DFT results

PBE+D3(BJ) run on Al1 Cl4 Cu1 in P2/m, uniaxial strain ∥ [100]: +2.4%, transverse dimensions constant finished: average nearest-neighbor distance = 2.349 Å, distance from copper to the closest atom in its first coordination shell = 2.459 Å, largest Cu–ligand distance in the first coordination shell = 2.632 Å
r2SCAN run on Cd5 S2 Se3 in C2/m, +6.75% [100]/[010] shear strain finished: average nearest-neighbor distance = 2.695 Å, distance from sulfur to the closest atom in its first coordination shell = 2.645 Å, largest S–ligand distance in the first coordination shell = 2.910 Å
PBEsol run on TiMo in Cmmm, +3.6% shear strain between [100] and [010] finished: average nearest-neighbor distance = 2.639 Å, distance from titanium to the closest atom in its first coordination shell = 2.639 Å, largest Ti–ligand distance in the first coordination shell = 3.140 Å
PBEsol run on breithauptite (NiSb) in P63/mmc, ε_biax = +2% in the (0001) plane, all other strains zero finished: average nearest-neighbor distance = 2.585 Å, distance from nickel to the closest atom in its first coordination shell = 2.539 Å, largest Ni–ligand distance in the first coordination shell = 2.631 Å
PBE run on Ca1 O4 Sr1 V1 in I4mm, +6.75% [001]/[110] shear strain finished: average nearest-neighbor distance = 2.063 Å, distance from oxygen to the closest atom in its first coordination shell = 1.886 Å, largest O–ligand distance in the first coordination shell = 2.071 Å
PBEsol run on WC-type CrC in P-6m2, -3% biaxial strain in the (0001) plane, other dimensions held finished: average nearest-neighbor distance = 1.983 Å, distance from chromium to the closest atom in its first coordination shell = 1.983 Å, largest Cr–ligand distance in the first coordination shell = 1.983 Å
LDA run on In2 S4 Zn1, 2D sheet, -1.5% uniaxial strain along the shortest lattice vector finished: average nearest-neighbor distance = 2.387 Å, vertical height h between the lowest and highest atoms = 9.317 Å, distance from indium to the closest atom in its first coordination shell = 2.384 Å, largest In–ligand distance in the first coordination shell = 2.729 Å, in-plane lateral strain = 0.798 %
PBEsol run on Bi3SbS6, sheet finished: average nearest-neighbor distance = 2.710 Å, vertical height h between the lowest and highest atoms = 6.575 Å, lattice parameter along the a axis = 3.954 Å, lattice parameter b = 6.872 Å, avg. 1NN shell distance (S site) = 2.819 Å